formula; space group; case; method; remark; local magnetic moment of the Ni defect atom, positive when parallel to the cell's total moment [μB]
IrAl; Pm-3m; Ni replacing Al; RPBE; it's magnetic in only some functionals; 0.00